DFT results

| compound | space group | functional | field gradient Vzz at Al [10²¹ V/m²] | asymmetry η of the gradient at Al | quadrupole coupling of ²⁷Al [MHz] |
|---|---|---|---|---|---|
| hexagonal Ba<sub>3</sub>Pt<sub>3</sub>Al<sub>2</sub> | P-62m, no. 189 | r2SCAN | 3.88 | 0.00 | 13.74 |